First-principles data

We ran r2SCAN+rVV10 on one adsorbed Hf atom on an Ag(111) substrate (remark: functionals disagree on its spin) and found that its minimum adatom–Ag distance at the TS of the lowest-barrier hop is 2.66 Å, its perpendicular height at the transition state for the most favourable hop, referenced to the clean surface's highest atom is 1.98 Å, its Bader charge at the saddle point for the most favorable hop is 0.95 e and its unsigned Hirshfeld spin moment of the adatom in the transition state for the easiest hop is 1.33 μB.